First-principles data

Crystal; Case; Theory; Remark; ⁶⁹Ga isotropic hyperfine coupling [MHz]; ⁶⁹Ga anisotropic hyperfine parameter b (A∥ = a + 2b) [MHz]
wurtzite gallium mononitride; Ti interstitial defect (Ti_i), charge +2, spin 1, about C3v symmetry, nucleus: Ga with 4 N at 1.93 to 2.00 Å, 3.94 Å from the atom with the most spin, mean of 3 alike; r2SCAN on HSE06 geometries; "the isotropic part lacks core polarization; in a test radical the isotropic part was over 25% off the all-electron value"; -2.44; -0.24
monoclinic gallium sesquioxide; Ga vacancy (V_Ga), charge +1, spin 1, on the Ga site with 4 O at a mean 1.84 Å, about C1 symmetry, nucleus: Ga with 4 O at 1.80 to 1.99 Å, 6.39 Å from the atom with the most spin; DD-PBE0 on HSE06 geometries; "a lower, rearranged state exists; the state is in doubt; the isotropic part lacks core polarization"; -13.7; 0.68